Computed values

| compound | system | method | remark | log10 of the reactive uptake coefficient at 300 °C, excluding site blocking by the layer |
|---|---|---|---|---|
| dissociation of adsorbed Si2H6 into adsorbed SiH3SiH2 and H on (CH3)3CN-precovered Mo(110) (2.9 (CH3)3CN per nm²) | 1.75 nm² surface supercell | harmonic transition-state theory on rev-vdW-DF2 | this method missed its lab check on clean surfaces' barriers; the saddle is mainly another motion than the bond's breaking | -3.6 |
| the reaction CH3CH2OH* → CH3CHOH* + H* on Ru(0001) precovered with 1.3 PhEt per nm² | 1.59 nm² cell, PhEt: ethylbenzene | harmonic transition-state theory on rev-vdW-DF2 | this method missed its lab check on clean surfaces' barriers; any barrier to entering the layer is left out | -3.9 |